First-principles data

r²SCAN run on O-deficient site (V_O) with added N close to the a-HfO2/a-In3GaZn2O8 interface, 0.1 Å into the amorphous HfO2 from interface 1 (remark: one site in one model; includes a wider rearrangement of the stack; the same calculation in HSE06 missed its lab check) finished: (+4/+1) charge transition level above the a-In3GaZn2O8 VBM = 0.64 eV
r²SCAN run on O vacancy with 2 added H atoms near the amorphous Al2O3/amorphous In3GaZn2O8 interface, 5.2 Å into the amorphous Al2O3 from interface 1 (remark: one site in one model; a metastable level in HSE06; the same calculation in HSE06 missed its lab check) finished: (+1/0) charge transition level above the a-In3GaZn2O8 VBM = 0.67 eV